Computed values

Crystal & System & Theory & Remark & log10 kr (s⁻¹, ZPE-corrected, T = 125 °C) & log10 kr (s⁻¹, ZPE-corrected, T = 400 °C) \\
\hline
dangling bond on a silicon atom with two Si and one O nearest neighbors, in the vicinity of the HfSiO4/Si(001) interface & 0.7 Å into the Si from interface 1, the upper (001) face of Si against HfSiO4, total charge 0, reaction: Si-H + HCl → Si-Cl + H2 & HSE06 + transition-state theory with a kT/h prefactor & one path at one site in one model; the products have a lower arrangement; not checked against measurements & -5.4 & 2.3 \\